r2SCAN (on a learned potential's structures, which DFT didn't relax again where its forces were small, with any size correction from that potential's own relaxations) run on B₂BeO₄ (space group #9), ion: Cu, by: interstitial, directions: 1 finished: lowest energy barrier for long-range migration of interstitial Cu = 3.82 eV
r2SCAN meta-GGA run on CdN₃₀Pm₃₀S (space group #148) (remark: 4f moments left out) finished: net magnetization = 0.0 μ_B/atom
r2SCAN meta-GGA run on α-B₂O₃ finished: heat of formation = -2.5 eV atom⁻¹ [measured: formation enthalpy = -302 kcal/mol, or -2.62 eV/atom (α, hexagonal, 298 K)]
HSE06 hybrid DFT run on AgBi₂NbO₁₀Te₂ (space group #2) finished: theoretical energy band gap = 3.4 eV